Calculated properties

chalcopyrite zinc tin nitride(110) surface (I-42d), outermost layer ZnSnN2, subsurface ZnSnN2 | r²SCAN | position of filled surface states above the valence band edge 0.15 eV | average surface stress (fxx + fyy)/2 (positive in tension) -0.4 N/m
C2H5CdN3O5S(1-12) surface (P-1), outermost layer O, subsurface HO | r²SCAN+rVV10 | position of filled surface states above the valence band edge 0.53 eV | unoccupied surface-state depth (Ec − Ess) 0.23 eV | average surface stress (fxx + fyy)/2 (positive in tension) 0.7 N/m
BaAl4O7 (Pnma), (100) surface, ending in 2 O over BaAl2O | r²SCAN | position of filled surface states above the valence band edge 2.03 eV | average surface stress (fxx + fyy)/2 (positive in tension) -1.7 N/m
monoclinic CuNb2O6 (P21/c), (011) surface, ending in O over O, Nb, O, NbO, 2 O, O and Nb | r²SCAN | position of filled surface states above the valence band edge 0.16 eV | unoccupied surface-state depth (Ec − Ess) 0.47 eV | average surface stress (fxx + fyy)/2 (positive in tension) -0.8 N/m
BaGa(BO3)F2 (P63/m), (10-12) surface, ending in F (out of OF) over O (out of OF) and F | r²SCAN | position of filled surface states above the valence band edge 1.64 eV | unoccupied surface-state depth (Ec − Ess) 0.23 eV | average surface stress (fxx + fyy)/2 (positive in tension) -0.2 N/m
Sm2Ta2O7Cl2 (C2/m), (010) surface, ending in Sm2Ta2O7Cl2 over Sm2Ta2O7Cl2 | r²SCAN (remark: 4f levels left out) | position of filled surface states above the valence band edge 0.28 eV | unoccupied surface-state depth (Ec − Ess) 0.35 eV | average surface stress (fxx + fyy)/2 (positive in tension) 1.4 N/m
Ca2P2Se6(010) surface (P21/c), outermost layer Se, subsurface Se and CaP | r²SCAN | position of filled surface states above the valence band edge 0.18 eV | average surface stress (fxx + fyy)/2 (positive in tension) 0.0 N/m
OsSSb(010) surface (P21/c), outermost layer SbS, subsurface Os | r²SCAN | position of filled surface states above the valence band edge 0.29 eV | unoccupied surface-state depth (Ec − Ess) 0.69 eV | average surface stress (fxx + fyy)/2 (positive in tension) 0.7 N/m
LiNbO2 (P63/mmc), (10-11) surface, ending in half a plane of Li over Nb | r²SCAN | position of filled surface states above the valence band edge 0.13 eV | unoccupied surface-state depth (Ec − Ess) 1.49 eV | average surface stress (fxx + fyy)/2 (positive in tension) 1.7 N/m
Ca4GeSe5(110) surface (I4), outermost layer a half layer of GeSe, subsurface CaSe | r²SCAN+rVV10 | position of filled surface states above the valence band edge 0.25 eV | average surface stress (fxx + fyy)/2 (positive in tension) 0.4 N/m
beta-lanthanum disulfide(201) surface, outermost layer S, subsurface S and 2 S | r²SCAN | position of filled surface states above the valence band edge 0.21 eV | average surface stress (fxx + fyy)/2 (positive in tension) 0.4 N/m
O7SrV3(110) surface (Pnma), outermost layer O, subsurface V | r²SCAN+U | position of filled surface states above the valence band edge 0.23 eV | unoccupied surface-state depth (Ec − Ess) 0.59 eV | average surface stress (fxx + fyy)/2 (positive in tension) 0.1 N/m